La3As2S in Immm, orthorhombic by r²SCAN => resistivity at 300 K of a square wire 8 nm wide in r2SCAN, with any correction for spin-orbit coupling 42.9 μΩ cm, Drude lifetime of the electrons at 300 K in r2SCAN, with any correction for spin-orbit coupling 16.7 fs, phonon-limited resistivity at 77 K by Ziman's formula in r2SCAN, with any correction for spin-orbit coupling 3.42 μΩ cm, plasma energy in r2SCAN, with any correction for spin-orbit coupling 3.66 eV, rise of the phonon-limited resistivity with temperature at 300 K in r2SCAN, with any correction for spin-orbit coupling 0.360 % per K, ratio of the highest to the lowest resistivity by direction in r2SCAN, with any correction for spin-orbit coupling 1.05